Calculated properties

| crystal | space group | case | method | remark | result |
|---|---|---|---|---|---|
| rearranged form of fluorinated hexagonal La2O3(0001), with F, after replacing 0.8 O per nm² by 2 F each | - | reaction O(surface) + 2 HF(g) → 2 F(surface) + H2O(g), 1.20 nm² cell | rev-vdW-DF2//r2SCAN+rVV10 | not checked against measurements | mean ΔE_rxn from zero up to this coverage -1.62 eV |
| amorphous oxide with a metal composition of In:Ga:Zn = 1:3:2 | - | O atom (neighbours Ga at 1.90 Å (which has 4 O), Zn at 2.10 Å (4 O), In at 2.22 Å (5 O), In at 2.26 Å (6 O); 2.76 Å from the defect) at an O vacancy (charge +2; the missing O was bonded to 2 In, 1 Ga and 1 Zn; nearest metals Zn at 2.2 Å, In at 2.3 Å, In at 2.3 Å, Ga at 2.9 Å and Ga at 3.2 Å) | LAK with a full core hole on r2SCAN geometries | such values missed their lab check; a learned potential made the glass | defect-induced shift of the same atom's O K-edge onset -0.67 eV; O K-edge XAS centroid shift vs. the same atom in the defect-free structure -0.15 eV |
| wurtzite AlN | P63mc | B on Al's site next to Li on Al's site, charge 0, spin 1, about C1 symmetry, nucleus: Al with 4 N at 1.87 to 1.91 Å, 4.73 Å from the atom with the most spin | r2SCAN on HSE06 geometries | the isotropic part lacks core polarization | a_iso(²⁷Al) -12.1 MHz; ²⁷Al dipolar hyperfine coupling b (A_∥ = a_iso + 2b) 0.40 MHz |
| ditantalum nitride | P-31m, no. 162 | sulfur hopping between interstitial positions, at rest S takes a site of N and pushes that atom out, in the fastest direction, within the (001) plane, under 1 bar each of H2S and H2, as if the solution stayed dilute and no compound formed | r2SCAN + harmonic transition-state theory | not checked against measurements; the lowest interstitial has a host atom off its site, which may take a high barrier to reach; in the undisturbed crystal it would dissolve less, bind to vacancies more strongly and perhaps move faster; one saddle of the network is mostly a move of host atoms, with an assumed prefactor; reaching this path from the most stable site may cost more | common logarithm of the permeability coefficient in atoms per metre per second at 100 °C -43.8; common logarithm of the permeability coefficient in atoms per metre per second at 400 °C -15.7; common logarithm of the permeability coefficient in atoms per metre per second at 800 °C -2.5 |
| amorphous HfAl2O5 | - | one triplet O2 molecule, at one cell's lowest site, centred 0.89 Å from the nearest atom of the undisturbed glass, closest contact O to Hf 2.43 Å, at rest | r2SCAN+rVV10 | a learned potential made the glass; bonds of the glass change; the search can miss sites where the gas takes an electron or reacts | sum of the net Bader charges of the molecule's atoms -0.15 e; fraction of the gas-phase spin moment remaining localized on the molecule 0.92; length of the intramolecular bond (r_intra) 1.237 Å; largest single-atom displacement of the glass network 2.81 Å; deformation energy of the glass 0.60 eV; strain energy not recovered on removing the gas 0.43 eV |
| decomposition of WO2Cl2* to WO2Cl* + Cl* over silicon-terminated tetragonal WSi2(112) with preadsorbed iodine (5.6 atoms/nm²) | - | 1.24 nm² cell | r2SCAN+rVV10//rev-vdW-DF2 | the same calculation in rev-vdW-DF2 missed its lab check on clean surfaces' barriers; the saddle has no imaginary mode on a rigid slab; the surface itself rearranges; counts from the reactant's rearranged layer; the top may be too high, as its layer is in a higher form than the reactant's; may include a further rebuilding of the surface | energy of the activated complex relative to the reactant in the gas phase -1.14 eV; coverage-induced shift of the transition-state energy from its clean-surface value, both relative to the gas phase 1.41 eV |
| SiHCl3 adsorbed on Si-terminated PtSi(011) (axes b < a < c) precovered with 3.8 CH2CHCH2 per nm² | - | 1.58 nm² cell | rev-vdW-DF2 | this method missed its lab check on clean surfaces | adsorption energy E_ads (negative = bound) -0.44 eV; change in adsorption energy relative to the clean surface (positive = weaker binding) -0.06 eV |
| second transition state in the aqueous cleavage of the Si-O bond of Si(OSiH3)(OH)2-OH (a cluster model of SiO2) by HO2⁻ (keeping its O-O bond) | - | 3 further explicit waters, etchant at 1 mol/L, associative path; at this point: Si-O breaks and H transfer | ωB97M-V/SMD//B3LYP-D4 | - | Si(central)–O(leaving) Wiberg index 0.27; intrinsic atomic orbital partial charge on the central silicon atom 1.86 e; IAO charge q(O) of the leaving atom -0.80 e |
| solution-phase reaction H2O2 + Sc(OH)2(OScF(OH)(H2O))(H2O) → ScF(OH)(OOH)(H2O) + Sc(OH)3(H2O) (H2O solvent) | - | undissociated molecules at 1 mol/L in pure water, no explicit solvent | ωB97M-V/C-PCM//B3LYP-D4 | checked against only a few measurements | ΔG_rxn at 25 °C 26.1 kJ mol⁻¹ |
| titanium aluminide | P4/mmm, no. 123 | helium at an interstitial site (He_i), under 1 bar of He, if no compound forms | r2SCAN+rVV10 on rescaled r2SCAN geometries | not checked against measurements; run without spin, though r2SCAN would give the crystal moments | log10 of the equilibrium concentration of dissolved He in atoms per host atom at 100 °C -54.6; log10 of the equilibrium concentration of dissolved He in atoms per host atom at 400 °C -33.0; log10 of the equilibrium concentration of dissolved He in atoms per host atom at 800 °C -22.9 |
| diffusion of the interstitial F along the Σ3 (112)[1-10] symmetric tilt grain boundary in CsCl-type IrAl | - | - | RPBE | not checked against measurements | barrier height for diffusive migration along [1-10] 1.48 eV; barrier height for diffusive migration along [11-1] 1.82 eV; minimum migration barrier over directions, relative to the bulk value 1.08 eV; migration barrier in the easiest direction minus the bulk's, plus the segregation energy -0.87 eV |
| a-InGaZnO4 surface at a coverage of 6.9 OH/nm² | - | band of the O-H stretch of weakly hydrogen-bonded OH bonded to two Zn (one mode per cell) at the reacting site after the step O-AlCl2* + H2O → O-AlCl(OH)* + HCl (earlier: AlCl3 monomer binds at O-H and loses Cl as HCl), 1.2 nm² cell | rev-vdW-DF2 | such values missed their lab check in r2SCAN+rVV10; one small patch, and a learned potential made the glass; the product may have lower forms | harmonic frequency 3568 1/cm |
| the reaction Sc(Me-amd)3* → Sc(CH3NC(CH3)NCH2)(Me-amd)2* + H* on Al/Sc-terminated Al3Sc(111) precovered with 10.3 Sc per nm² | - | 2.03 nm² cell, Me-amd: N,N'-dimethylacetamidinate | r2SCAN+rVV10//rev-vdW-DF2 | the same calculation in rev-vdW-DF2 missed its lab check on clean surfaces' barriers; the surface itself rearranges; the barrier may be too high, as the path starts above the reactants' lowest state | E_TS − E_IS, with the adsorbed reactant as initial state 0.50 eV |
| amorphous oxide of In and Ga in the atomic ratio 1:5 | - | In atom (bonded to 6 O; 3.96 Å from the defect) at an O vacancy (charge 0; the missing O was bonded to 3 Ga; nearest metals Ga at 1.9 Å, Ga at 2.2 Å, Ga at 2.4 Å, Ga at 2.6 Å and Ga at 3.9 Å) | r2SCAN | not checked against measurements; a learned potential made the glass; with the core hole its sign may differ | initial-state chemical shift of the In 1s binding energy from its mean in the defect-free film -0.45 eV; ΔE_B(In 1s, initial state) with respect to the same site in the defect-free cell 0.21 eV |
| (2×1)-reconstructed Si(100) carrying one Cl on every dimer atom | - | etch step (*Ge)2(*SiCl)SiCl + Cl(g) → (*Ge)(*SiCl)SiCl2 + *Ge• (Cl• breaking the Si-Ge back bond, from the Si side; Ge in place of two of the site's Si neighbours), 1.18 nm² cell | rev-vdW-DF2//r2SCAN+rVV10 | not checked against measurements; its electronic state is in doubt; without the halogen atom's spin-orbit coupling | reaction energy referenced to the separated reactants -1.62 eV |
| a 4-atom Re cluster on Cu(111) | - | lowest heaped or upright form | r2SCAN+rVV10 | - | d_min(Re-Re) in the cluster 2.27 Å; distance to the nearest surface Cu atom 2.45 Å; total Bader charge of the cluster 0.35 e; total Hirshfeld spin moment of the cluster 0.5 Bohr magnetons; E_adh (vs. isolated cluster at its as-adsorbed geometry, positive if bound) 8.17 eV |
| amorphous oxide with a metal composition of In:Ga:Zn = 2:1:3 | - | O atom (neighbours Zn at 1.96 Å (which has 5 O), Zn at 2.06 Å (4 O), In at 2.17 Å (5 O), In at 2.31 Å (5 O)), defect-free, quenched sample 7, 1 eV broadening, energy scale calibrated to ZnO's measured peak | r2SCAN with half a core hole | not checked against measurements; a learned potential made the glass | σ_abs at the only O K-edge peak 1.13 Mb |
| cubic yttrium oxide | Ia-3, no. 206 | germanium replacing yttrium (Ge_Y), on the Y site with 6 O neighbours at a mean 2.28 Å, net spin 0 μB at charge -1 and 1 μB at charge -2, in a metastable form at charge -1 | DD-r2SCAN | one vibration describes it poorly; the carrier changes its orbital on the way; such barriers missed their lab check, and real ones can be far lower | electron capture barrier from Marcus theory (initial charge state -1) 0.02 eV |
| trimolybdenum silicide | Pm-3n, no. 223 | vacancy-mediated migration of rhenium, on Mo's site, paired with a vacancy of Mo, rich limits set by the pure elements or spontaneous vacancies, ignoring other compounds | RPBE on r2SCAN geometries | the same calculation in r2SCAN missed its lab check; diffusion in real samples may be far faster | activation energy for diffusion including vacancy formation in the molybdenum-rich limit 4.69 eV; activation energy for diffusion including vacancy formation in the silicon-rich limit 4.28 eV |
| HfC | Fm-3m | Al migration by the vacancy mechanism, on Hf's site, paired with a vacancy of Hf | PBEsol on r2SCAN geometries | not checked against measurements | E_b(solute–vacancy), with E_b > 0 for attraction 1.26 eV |
| wet-etch step in which HBr in water breaks the In-P bond of the InP cluster model In(OH)2(H2O)-PH2 | - | 3 further explicit waters, etchant at 1 mol/L, its parts already together, a path on which the metal first binds the new group | LC-ωPBE-D3(BJ)/SMD//B3LYP-D4 | this method missed its lab check; the metal has fewer neighbors than in many solids, so may react far more easily than its film; the metal may hold too few waters; ωB97M-V's barriers on metals are below measured ones | ΔG‡ at 25 °C (maximum rise in G from the reactants or any prior minimum) 78.3 kJ mol⁻¹; common logarithm of the transition-state theory (TST) rate per bond per second with 1 molar pre-associated etchant at 25 °C -0.9 |
| amorphous oxide of In and Zn in the atomic ratio 1:5 | - | O atom (neighbours Zn at 1.91 Å (which has 4 O), Zn at 1.92 Å (4 O), Zn at 1.95 Å (4 O), Zn at 2.49 Å (5 O); 2.72 Å from the defect) at interstitial H (charge -1; as H on metal; nearest metals Zn at 1.6 Å, Zn at 1.9 Å, Zn at 2.1 Å, Zn at 3.0 Å and Zn at 3.1 Å) | r2SCAN | not checked against measurements; a learned potential made the glass; usually not the lowest form at this charge; without the cell's charged background, about 0.2 eV higher per unit of positive charge; with the core hole its sign may differ | initial-state chemical shift of the O 1s binding energy from its mean in the defect-free film -0.61 eV; ΔE_B(O 1s, initial state) with respect to the same site in the defect-free cell -0.89 eV |
| gaseous Sn(OH)(iPr-amd)⁻ | - | doublet, anion of: (N,N'-diisopropylacetamidinato)(hydroxo)tin | ωB97X-D3(BJ) | the ion is at best metastable | distance between Sn and O 2.126 Å; shortest centre–ligand Sn–N bond distance 2.216 Å; max. central atom-ligand distance d(Sn-N) 2.882 Å; N–Sn–N angle 51 deg; smallest angle subtended at tin by its nitrogen and oxygen neighbours 90 deg; ∠(N–Sn–O)_max 139 deg |
| bare Rh(100) following chlorine adsorption, 13.9 × 10¹⁴ cm⁻² Cl added | - | reaction 1/2 Cl2(g) → Cl(surface), 1.15 nm² cell | RPBE//r2SCAN+rVV10 | r2SCAN+rVV10 missed its lab check; a rebuilt layer, which a real surface needn't reach; r2SCAN+rVV10's magnetism here may be an artefact | mean ΔE_rxn from zero up to this coverage -0.94 eV; average ΔE of reaction over the coverage range from 10.5 per nm² to the present coverage -0.36 eV |
| amorphous In-Ga-Zn oxide (In:Ga:Zn = 5:1:6) | - | O atom (bonded to 1 In and 2 Zn; to 2 In and 2 Zn without the defect; 3.64 Å from the defect) at an O vacancy holding one H (charge -1; as H on metal; the missing O was bonded to 3 In and 1 Zn; nearest metals Zn at 1.7 Å, In at 1.9 Å, In at 2.7 Å, Zn at 3.1 Å and In at 3.2 Å) | LAK on r2SCAN geometries | such values missed their lab check; a learned potential made the glass; metals trap two of the electrons, and in HSE06 such forms are almost never as stable as charge +1 | ¹⁷O QCC (C_Q) 3.81 MHz |
| gaseous SeCl(NEt2) | - | name: chloro(diethylamido)selenium | ωB97X-D3(BJ) | - | Se partial atomic charge (Hirshfeld) 0.17 e; Cl partial atomic charge (Hirshfeld) -0.18 e; stockholder (Hirshfeld) charge of the diethylamido ligand 0.01 e |
| Ge(001)-2x1:H | - | reaction H* + H* → H2(g) (recombinative desorption) at facing atoms of two dimer rows (Ge-H and Sn-H), 2.56 nm² cell | rev-vdW-DF2//r2SCAN+rVV10 | r2SCAN+rVV10 missed its lab check on barriers | activation barrier 1.33 eV; energy barrier of the reverse surface reaction, from adsorbed products 0.27 eV |
| monoclinic ZrO2 | P21/c | Al on Zr's site next to C on O's site, charge +1, at a 3-fold site of O, C1 symmetry | PBEsol at r2SCAN's lattice | - | mean separation of the defect's carbon atom from 2 neighbouring oxygen atoms 1.445 Å; mean separation of the defect's aluminum atom from 2 neighbouring oxygen atoms 1.880 Å |
| Cu diffusion along the Σ7 (0001) twist grain boundary in hcp Ru | - | - | RPBE | the same calculation in r2SCAN missed its lab check | migration barrier of the Cu_Ru–V_Ru complex in the [3-1-20] direction 1.57 eV; migration barrier of the Cu_Ru–V_Ru complex in the [-15-40] direction 1.57 eV |
| wet-etch step in which HF in water breaks the In-O bond of the In2O3 cluster model In(OH)2(H2O)-OIn(OH)2(H2O) | - | 3 further explicit waters, etchant at 1 mol/L, a path on which the metal first binds the new group | LC-ωPBE-D3(BJ)/SMD//B3LYP-D4 | this method missed its lab check; the metal has fewer neighbors than in many solids, so may react far more easily than its film; the metal may hold too few waters; ωB97M-V's barriers on metals are below measured ones; forms with a further bridge, which can be much lower, were left out | ΔG‡ at 25 °C (maximum rise in G from the reactants or any prior minimum) 37.0 kJ mol⁻¹; decadic logarithm of the Eyring–Polanyi rate per bond in s⁻¹ at 25 °C with etchant at 1 mol dm⁻³ 6.3 |
| amorphous oxide with a metal composition of In:Ga:Zn = 1:1:2 | - | O atom (bonded to 1 In, 1 Ga and 1 Zn; 3.09 Å from the defect) at an O vacancy (charge 0; the missing O was bonded to 2 In and 1 Ga; nearest metals Ga at 1.5 Å, In at 1.7 Å, In at 2.2 Å, Ga at 3.3 Å and Ga at 3.5 Å) | r2SCAN | such values missed their lab check; a learned potential made the glass | ¹⁷O QCC (C_Q) 5.06 MHz; EFG tensor asymmetry 0.33 |
| bond-breaking step CH3CH(CH3)OH* → CH3CH(CH3)O* + H* on chlorine-precovered molybdenum (110), 8.0 Cl nm⁻² | - | 1.12 nm² cell | rev-vdW-DF2 | - | length of the breaking O-H bond in the transition state 1.25 Å; magnitude of the imaginary frequency at the transition state in the rigid-slab approximation 1153 1/cm; net charge on the adsorbate at the saddle point (Bader partitioning) -0.39 e; E_ZPE(TS) − E_ZPE(IS) -0.19 eV |